Within DFT (r2SCAN), chalcostibite copper antimony disulphide (Pnma) (temperature: 600, carriers: electrons, doping: 19) is found to have a thermoelectric power factor (PF) anisotropy ratio, best/worst axis, with electron doping optimised for the best axis (AMSET, T = 600 K) of 8.3, a peak n-type ZT at 600 K with an assumed lattice thermal conductivity of 1.18, an electron deformation potential of 3.4 eV and a high-frequency dielectric constant ε_∞ used in the AMSET calculation of 12.3.
Within DFT (r2SCAN), chalcopyrite magnesium silicon arsenide (temperature: 600, carriers: electrons, doping: 19) is found to have a thermoelectric power factor (PF) anisotropy ratio, best/worst axis, with electron doping optimised for the best axis (AMSET, T = 600 K) of 1.3, a peak n-type ZT at 600 K with an assumed lattice thermal conductivity of 0.48, an electron deformation potential of 2.7 eV and a high-frequency dielectric constant ε_∞ used in the AMSET calculation of 8.7.